First-principles data

- gaseous LiCl, name: lithium chloride: ωB97M-V//ωB97X-D3(BJ) Li-centred 2s character of the orbital holding the additional electron in the structurally relaxed anion 74 %, excess-electron orbital weight outside the occupied free-atom shells (relaxed anion) 23 %, RMS radius of the excess-electron orbital in the relaxed anion 3.4 Å